Simulation summary

HSE06 gives orthorhombic Gd3RuO7 [Cmc21, orthorhombic] a calculated min. direct gap of 2.40 eV. HSE06 predicts that orthorhombic Na5InCl8 [Cmmm, orthorhombic] has a calculated min. direct gap of 5.27 eV. HSE06 predicts that monoclinic Li3Zn2SbO6 [C2/m, monoclinic] has a calculated min. direct gap of 4.71 eV and a calculated SOC-corrected band gap of 4.55 eV. HSE06 gives orthorhombic Cs2MnS2 [Ibam, orthorhombic] a calculated min. direct gap of 3.61 eV.